Simulation summary

[r2SCAN+rVV10] low-k organosilicate glass (SiCOH) with a 1:3 CH3:Si ratio (Si₃₀C₁₀O₅₅H₃₀ supercell), reaction Si-CH3 + H2 → Si-H + CH4 of one molecule with one Si-CH3 bond, TS geometry, one site chosen for a low TS energy (before reaction: bond length 1.84 Å, Si under attack bound to 3 O and 1 C, departing C bound to 3 H and 1 Si at 109°, 110° and 115° from the bond) (remark: the glass is a bond-switching model; other bonds change too): imaginary frequency ν‡ with the rest of the glass network frozen = 1261 cm⁻¹, distance of the departing carbon atom from the attacked silicon atom = 2.14 angstrom, d(Si–H) between the attacked atom and the attacking atom from the molecule = 1.68 angstrom, d(H_attacking–H_transferred) = 1.12 angstrom, interatomic distance between the departing C and the migrating H = 1.36 angstrom
[r2SCAN+rVV10] zinc blende AlN with Li on 4.17% of the cation sites and V on 4.17% of the cation sites, stress-free, one quasi-random Al44Li2V2N48 cell: V per cation = 20.96 Å3
[ωB97X-D3(BJ)] gaseous CFCl2I⁺, doublet, cation of: dichlorofluoroiodomethane: zero-point energy correction = 0.284 eV, ω_min (harmonic) = 137 cm⁻¹, highest normal-mode frequency (harmonic) = 1211 cm⁻¹
[r2SCAN+rVV10] rhombohedral Sb2Te3 (R-3m), Na on Sb's site: Bader charge of the Na atom in charge state -2 = 0.82 e
[LAK on r2SCAN geometries] InGaZnO₄ (amorphous, low density, 5.24 g/cm³), O atom (of a hydroxyl; neighbours Ga at 1.88 Å (which has 4 O), In at 2.17 Å (5 O); H at 0.977 Å; 0.98 Å from the defect) at interstitial H (charge +1; as a hydroxyl; nearest metals Ga at 2.3 Å, Zn at 2.5 Å, In at 2.6 Å, Ga at 2.8 Å and Zn at 3.4 Å) (remark: such values missed their lab check; a learned potential made the glass; includes a lasting rearrangement of the glass): C_Q (e²qQ/h) of ¹⁷O = 6.53 MHz, ηQ = 0.87
[r2SCAN+rVV10] unsupported (101̄0) slab of corundum-type α-Al₂O₃ (space group R3̄c) containing 12 cation layers, ε∥ = -2% (biaxial), both faces clean, (hkl) in the 4.8 × 4.8 × 13.0 Å setting (remark: this method missed its lab check): percent change in the distance between cation planes 1 and 2 with respect to the bulk (counting inward from each surface and averaging the two) = -0.6 %, percent change in the distance between cation planes 2 and 3 with respect to the bulk (counting inward from each surface and averaging the two) = 11.0 %, percent change in the distance between cation planes 3 and 4 with respect to the bulk (counting inward from each surface and averaging the two) = -1.4 %, percent change in the distance between cation planes 4 and 5 with respect to the bulk (counting inward from each surface and averaging the two) = 1.6 %, percent change in the distance between cation planes 5 and 6 with respect to the bulk (counting inward from each surface and averaging the two) = -0.8 %, percent change in the distance between cation planes 6 and 7 with respect to the bulk (counting inward from each surface and averaging the two) = 0.9 %
[DFT (PBEsol)] Pca2₁ HfO₂ with 12.5% Ti on the cation sites, (111) growth plane, -2% biaxial strain, disorder represented by a single quasi-random Hf₂₈Ti₄O₆₄ supercell (remark: not checked against measurements): average clamped static dielectric constant = 24.3, εzz^S (static, z along the film normal) = 26.4, one third of the trace of the optical dielectric tensor = 5.47, static relative permittivity εr along the long axis a at constant strain = 21.9, strain-clamped static dielectric constant εbb = 26.6, static relative permittivity εr along the polar c-axis at constant strain = 24.3
[r2SCAN+rVV10] clean GaAs(001) β2(2×4), reaction PH3(g) → PH2* + H* (dissociative adsorption) at the two atoms of one dimer (bare As and bare As), one of the top dimers, in-plane cell area 2.55 nm²: interatomic distance of the newly created P-As bond in the reaction product = 2.33 angstrom, interatomic distance of the newly created H-As bond in the reaction product = 1.51 angstrom
[r2SCAN meta-GGA] HfO₂:Al (Pca2₁, 6.25% cation-site substitution, 1.56% of O sites vacant for charge balance), film orientation (111), biaxial strain -1%, one Hf₃₀Al₂O₆₃ SQS, switching path: uniform, polar ↔ spacer layer swap (remark: the same calculation in r2SCAN+rVV10 missed its lab check; another path to the same state is lower; real films switch at far lower fields): intrinsic switching field from the maximum slope of the energy path, forward = 8.5 MV/cm, intrinsic switching field from the maximum slope of the energy path, backward = 6.4 MV/cm
[r2SCAN+rVV10] H-covered Si(001)-2×1, reaction Ge2H6(g) + H* → GeH3* + GeH4(g) (exchange with a surface group; the molecule's Ge atom gives one of its own H atoms to the leaving group, and takes the surface's) at a surface Si atom, 2.36 nm² cell: zero-point vibrational contribution to the activation energy out of the adsorbed precursor state = -0.08 eV, ZPE correction to the apparent activation barrier, measured from the separated reactants = -0.05 eV, ZPE correction to the adsorption energy of the unreacted adsorbed state = 0.03 eV, ZPE contribution to the overall reaction energy, with reactants and products both at infinite separation = -0.02 eV
[PBEsol + Boltzmann transport with a constant mean free path] BaSn3 (P63/mmc), r2SCAN structure (remark: not checked against measurements): relative resistivity change in a transverse magnetic field (orbital effect, averaged over three axes, B times mean free path of 100 T nm) = 3.4 %, relative resistivity change in a transverse magnetic field (orbital effect, averaged over three axes, B times mean free path of 1000 T nm) = 66 %, longitudinal orbital magnetoresistance Δρ/ρ at Bℓ = 100 T nm, averaged over three axes = 1.8 %, longitudinal orbital magnetoresistance Δρ/ρ at Bℓ = 1000 T nm, averaged over three axes = 26 %
[r2SCAN+rVV10] amorphous SiO₂ surface bearing 4.1 OH per square nanometre, etch step (*O)2Si(OH)2 + H2O(g) → (*O)Si(OH)3 + *OH (H2O breaking the Si-O back bond, with a neighbouring group of the surface as the proton's relay), initial d(Si–O) = 1.60, 1.63, 1.64, 1.64 Å at one Si site, 1.45 nm² supercell (remark: this method missed its lab check on barriers; a higher saddle may lie on the way; one patch of a glass that a learned potential made; one site of one small amorphous model; the surface is metastable, as it has a lower form): activation energy from the adsorbed state = 2.25 eV, ETS relative to the separated reactants = 1.55 eV, reverse reaction barrier = 1.76 eV
[HSE06-D3(BJ)//r2SCAN+rVV10] clean Si(001)-2×1, reaction AsH3(g) → AsH2* + H* (dissociative adsorption; AsH2 goes to the Si atom and H to the P atom) at the two atoms of one dimer (bare Si and bare P), 2.36 nm² cell (remark: r2SCAN+rVV10 missed its lab check on barriers; its electronic state is in doubt): TS energy vs. separated reactants = -0.06 eV, Ea,rev = 1.68 eV
[PBE0-D3(BJ)] gas-phase reaction TeH(SH) → TeH + SH (remark: not checked against measurements; spin-orbit coupling is treated only roughly): reaction enthalpy for bond cleavage at 298 K = 216.2 kJ/mol, reaction entropy at 298 K and 1 bar = 122 J/(mol K)
[PBE0-D3(BJ) on r2SCAN+rVV10 geometries] LaAlO₃ (amorphous), reaction La-O + NH3 → La-NH2 + H-O of one molecule with one La-O bond, averaged over 3 representative bonds (remark: the same calculation in r2SCAN+rVV10 missed its lab check on reaction energies; a learned potential made the glass; the search is unsure in glasses with a metal; at some sites the attacked bond doesn't fully break): reaction energy ΔE referenced to the isolated molecule and the bare glass, negative if favorable = 1.37 eV
[DD-RSH-CAM] zinc-blende AlAs (F-43m), Li on Al's site: free-to-bound emission linewidth at 300 K (electron capture in charge state -1) = 0.32 eV